Calculated properties

Crystal	Symmetry	Case	Functional	Remark	Result
thallium iron selenide TlFeSe2	C2/m	-1% uniaxial strain along [010]	v2-sregTM	not the ground state; doubtful	density of states within about 0.2 eV of the Fermi level 0.702 states/eV per atom
Sc4AsTe4	C2/m	-	MS1	-	volume 26.8 Å³ per atom
La4Y3AlO12	P-1	-	G0W0+BSE	doubtful	binding energy of the lowest direct exciton 0.673 eV; energy of the lowest bright exciton 6.120 eV; refractive index at 589 nm with excitons 2.036
BaPtTeO6	P312	-	r2SCAN	-	electron effective mass 1.49 electron masses